| Compound | System | Functional | Remark | Result |
|---|---|---|---|---|
| low quartz (silica) | arsenic–vacancy defect pair (As_Si–V_O), charge 0, spin 1/2, about C1 symmetry, nucleus: As with 3 O at 1.77 to 1.78 Å, part of the defect, 2.93 Å from the atom with the most spin | PBEsol on HSE06 geometries | - | C_Q(⁷⁵As) -147 MHz; ∫(ρ↑ − ρ↓) dV over the atom's Voronoi cell 0.178 electrons |
| amorphous InGaZnO4 with an OH coverage of 6.9 nm⁻² | etch step *In + *OH + HCl(g) → *In-Cl + H2O(g) (HCl turning OH into H2O, with its Cl going to In), 1.16 nm² slab cell | r2SCAN+rVV10 | one patch of a glass that a learned potential made; the surface is metastable, as it has a lower form | product-state length of the new In-Cl bond 2.44 angstrom |